Computed values

LaTaO4 (space group Cmc21), +1.5% shear strain between [001] and [100] by SevenNet-l3i5+D3(BJ) (machine-learned potential) -> E<sub>strained</sub> − E<sub>unstrained</sub> 0.872 meV per atom, shear stress 1.360 GPa
In<sub>5</sub>GaP<sub>3</sub>Sb<sub>3</sub> (space group P3m1, No. 156), uniaxially strained by +2.4% along [0001], zero transverse strain by DFT-PBEsol -> E<sub>strained</sub> − E<sub>unstrained</sub> 5.163 meV per atom, stress along the uniaxial loading direction (positive for tension) 2.385 GPa
TlSe-type In<sub>0.5</sub>Ga<sub>0.5</sub>Se (space group I4/mcm, No. 140), +2.4% (001) biaxial strain by DFT (r2SCAN) -> E<sub>strained</sub> − E<sub>unstrained</sub> 5.108 meV per atom, mean in-plane stress (negative in compression) 1.260 GPa
titanium telluride (Ti<sub>5</sub>Te<sub>4</sub>) (space group I4/m, No. 87), -0.8% (100) biaxial strain by PET-OMat-S (machine-learned potential) -> E<sub>strained</sub> − E<sub>unstrained</sub> 0.861 meV per atom, mean in-plane stress (negative in compression) -0.774 GPa
MnFe2Ni8 (space group C2/m), +3.6% uniaxial strain along [100], other dimensions held by MEAM (force field) -> E<sub>strained</sub> − E<sub>unstrained</sub> 11.38 meV per atom, stress along the uniaxial loading direction (positive for tension) 8.502 GPa
ordered Ga<sub>0.6</sub>Al<sub>0.4</sub>As (space group I-4m2, No. 119), +2% (001) biaxial strain by DFT (r2SCAN) -> E<sub>strained</sub> − E<sub>unstrained</sub> 6.539 meV per atom, mean in-plane stress (negative in compression) 2.289 GPa
cesium sodium manganese hydride (Cs<sub>2</sub>NaMnH<sub>6</sub>) (space group P-3m1, No. 164), -1.5% (0001) biaxial strain by MACE-MPA-0 (machine-learned potential) -> E<sub>strained</sub> − E<sub>unstrained</sub> 1.431 meV per atom, mean in-plane stress (negative in compression) -0.810 GPa
ordered In<sub>0.75</sub>Ga<sub>0.125</sub>Al<sub>0.125</sub>N (space group P3m1, No. 156), +1.2% (0001) biaxial strain by GFN1-xTB (tight binding) -> E<sub>strained</sub> − E<sub>unstrained</sub> 2.151 meV per atom, mean in-plane stress (negative in compression) 1.765 GPa
intermetallic W<sub>4</sub>Cr<sub>9</sub> (space group R-3m, No. 166), -1.6% (0001) biaxial strain by MACE-MPA-0 (machine-learned potential) -> E<sub>strained</sub> − E<sub>unstrained</sub> 7.956 meV per atom, mean in-plane stress (negative in compression) -6.281 GPa
Nb (space group Im-3m, No. 229), sheared by +3.6% between the [110] and [001] axes by vdW-DF-C09 (remark: doubtful: differences from other cells or methods may come from unequal k-meshes, smearings or other settings) -> E<sub>strained</sub> − E<sub>unstrained</sub> 1.185 meV per atom, shear stress 0.616 GPa
chromium vanadium phosphide (CrV<sub>3</sub>P<sub>4</sub>) (space group Pm, No. 6), +2% (001) biaxial strain by DFT (r2SCAN) (remark: doubtful) -> E<sub>strained</sub> − E<sub>unstrained</sub> 8.252 meV per atom
intermetallic PdNiIn<sub>2</sub>Bi (space group P3m1, No. 156), +1.5% (10-10) biaxial strain by PET-OMat-S (machine-learned potential) -> E<sub>strained</sub> − E<sub>unstrained</sub> 2.394 meV per atom, mean in-plane stress (negative in compression) 1.206 GPa
TaZn7 (space group Fm-3m), -1.5% uniaxial strain along [111] by OFR2 (remark: doubtful) -> E<sub>strained</sub> − E<sub>unstrained</sub> 2.078 meV per atom
rutile MgF<sub>2</sub> (space group P4<sub>2</sub>/mnm, No. 136), +3% (110) biaxial strain by DFT-PBEsol -> E<sub>strained</sub> − E<sub>unstrained</sub> 13.96 meV per atom, mean in-plane stress (negative in compression) 6.376 GPa
hcp Co, -1.6% axial strain in the [1-100] direction by MEAM (force field) -> E<sub>strained</sub> − E<sub>unstrained</sub> 2.220 meV per atom, stress along the uniaxial loading direction (positive for tension) -4.051 GPa
TiMo4Al (space group C2/m), +1.5% uniaxial strain along [001], other dimensions held by PET-OMat-S (machine-learned potential) -> E<sub>strained</sub> − E<sub>unstrained</sub> 3.284 meV per atom, stress along the uniaxial loading direction (positive for tension) 4.396 GPa